Computed values

With LDA, we obtain for Mg-doped monoclinic Hf₀.₅Zr₀.₅O₂ (P21/c) with 3.12% of cation sites doped, charge-compensating O vacancies on 1.56% of O sites and uncompensated O vacancies on a further 1.56% (unstressed, disorder represented by a single Zr₁₆Hf₁₅MgO₆₂ quasirandom cell) (remark: not checked against measurements) a direction-averaged clamped-strain static permittivity of 18.3, a mean electronic dielectric constant of 5.27, a lowest principal clamped static permittivity ε^S of 15.1, an intermediate principal component of the static permittivity tensor (clamped) of 19.0 and a largest principal static relative permittivity ε^S of 20.7. With r2SCAN+rVV10, we obtain for P42/nmc Hf₀.₅Zr₀.₅O₂ containing 6.25 cation% Al, 3.12 cation% Ti and compensating vacancies on 1.56% of O sites (unstressed, disorder represented by a single Zr₁₅Hf₁₄Al₂TiO₆₃ quasirandom cell) (remark: this method missed its lab check; the tetragonal cell is distorted, and is tetragonal only on average) a direction-averaged clamped-strain static permittivity of 30.2, a lowest principal clamped static permittivity ε^S of 19.9, an intermediate principal component of the static permittivity tensor (clamped) of 34.6 and a largest principal static relative permittivity ε^S of 36.0.